Simulation summary

## rhombohedral CsBiCo2Cl8 (R-3, #148)
r2SCAN+U+rVV10 results
density-of-states mass of conduction electrons: 18 mₑ
effective DOS Nc (T = 300 K): 1.9e+21 cm⁻³
energy difference from the first conduction band to the next with the same spin: 0.18 eV
hole mass: 18 mₑ
hole density-of-states effective mass: 17 mₑ
Nv at 300 K: 1.8e+21 cm⁻³

## hexagonal barium platinate (BaPtO3) (P63cm, #185)
DFT (r2SCAN) results
me*: 2.30 mₑ

## orthorhombic ammonium aluminium borohydride (NH4Al(BH4)4) (Fddd, #70)
r2SCAN+rVV10 results
boron 2p occupation number per atom: 2.7
B 2p-band center vs. VBM (occupied states): -1.07 eV

## monoclinic Cu2TiS3 (C2/m, #12)
DFT (r2SCAN) results
Vzz at the Ti nucleus: -3.48 ×10²¹ V/m²
asymmetry parameter of the electric field gradient at Ti: 0.28
modulus of the titanium nuclear quadrupole coupling e²Qq/h: 20.8 MHz
highest Ti NQR frequency: 4.42 MHz

## tetragonal Ni6SbAs (P4/mmm, #123)
DFT (r2SCAN) results
C11: 253 GPa
C12: 145 GPa
C13: 136 GPa
C33: 245 GPa
C44: 71.3 GPa
C66: 71.5 GPa

## monoclinic Ti2NbTe6 (C2/m, #12)
r2SCAN+rVV10 results
shear modulus G: 16.8 GPa
Young's modulus (Y): 42.5 GPa
transverse contraction ratio: 0.27
mass density: 6.28 g/cm3
B: 28.0 GPa
universal anisotropy index A^U: 2.7

## orthorhombic BaIr2In5 (Immm, #71)
DFT (r2SCAN) results
shortest Ir–In bond length: 2.58 Å
shortest Ba–In bond length: 3.70 Å

## orthorhombic CuMgPtO4 (Imma, #74)
r2SCAN+U results
energy above the convex hull: 30 meV atom⁻¹
mass density: 7.34 g/cm3
formation energy with SOC: -1.428 eV/atom